* LuYCs$_2$S$_4$ (space group P$\bar{3}$m1, trigonal): PET-MAD-S 1.6+D3(BJ) (machine-learned potential) VRH shear modulus G 29.86 GPa, polycrystalline Young's modulus (Hill) 74.08 GPa, elastic stiffness coefficient c$_{11}$ 87.96 GPa, elastic stiffness coefficient c$_{12}$ 28.05 GPa, elastic stiffness coefficient c$_{13}$ 25.64 GPa, elastic stiffness coefficient c$_{33}$ 93.77 GPa